First-principles data

r2SCAN+rVV10 gives the reaction Hf(NMe2)4 → C8H23HfN4* + H* (by C-H scission; Hf(NMe2)4 = tetrakis(dimethylamido)hafnium) at a full inhibitor layer of iodoethane (bound by EtI → C2H5* + I*; 2.7 per nm²), less one molecule per cell, on Cu(111) (clean surface) (A = 1.48 nm² per cell) (remark: an unconfirmed saddle) a reacting C-H distance at the transition state of 1.77 Å, a reacting H-Cu distance at the transition state of 1.97 Å and a reacting C-Cu distance at the transition state of 2.87 Å.
B2GP-PLYP-D3(BJ)//ωB97X-D3(BJ) gives the gas-phase ion-pair formation e⁻ + GeCl(OEt) → Ge(OEt)⁺ + Cl⁻ + e⁻ (remark: not checked against measurements) a thermochemical threshold energy at 0 K of 7.07 eV.